* amorphous 1:3:2 indium-gallium-zinc oxide, O atom (neighbours Ga at 1.94 Å (which has 4 O), Ga at 1.94 Å (4 O), Zn at 2.11 Å (4 O), In at 2.24 Å (5 O); 3.72 Å from the defect) at an O vacancy (charge +2; the missing O was bonded to 2 In, 1 Ga and 1 Zn; nearest metals Ga at 2.1 Å, In at 2.3 Å, Zn at 2.5 Å, In at 2.7 Å and Ga at 3.6 Å): r²SCAN (remark: such values missed their lab check; a learned potential made the glass; includes a lasting rearrangement of the glass) oxygen-17 quadrupolar coupling C_Q -2.38 MHz, ηQ 0.49
* Rh (space group Fm-3m), uniaxial tension along [100] superimposed on a constant hydrostatic tensile stress of 2 GPa, other stress components relaxed, stress and strain relative to the hydrostatic state: GGA-PBEsol (remark: not checked against measurements; in r2SCAN an instability sets in before the peak) ideal tensile strength (first maximum of the true stress) 38.7 GPa, engineering tensile strain at peak stress 30 %
* (100) surface of HfF4 with one extra HfF4 unit, reaction Hf* + 4 F* + 3 Hacac(g) → HfF(acac)3(g) + 3 HF(g) at the added Hf atom (originally bonded to 6 F), A = 1.52 nm² per surface cell: HSE06-D3(BJ)//r²SCAN+rVV10 (remark: r2SCAN+rVV10 missed its lab check on which materials etch) net reaction energy per atom removed 1.45 eV
* bond cleavage in MoF5* yielding MoF4* and F* on the Mo/N-terminated (001) facet of β-phase Mo2N: optB88-vdW//rev-vdW-DF2 (remark: the same calculation in rev-vdW-DF2 missed its lab check; it probably has a faster way to split) activation energy from the adsorbed reactant 0.90 eV, transition-state energy referenced to the vapor-phase reactant -4.66 eV